According to r²SCAN, monoclinic TaNbC (space group C2/m) has a 5d orbital population per Ta atom (occupied states) of 3.8, a mean energy of the filled tantalum 5d states measured from the Fermi level of -2.94 eV, a 4d orbital population per Nb atom (occupied states) of 4.0, a mean energy of the filled niobium 4d states measured from the Fermi level of -2.84 eV, a 2p orbital population per C atom (occupied states) of 3.2 and a mean energy of the filled carbon 2p states measured from the Fermi level of -4.66 eV.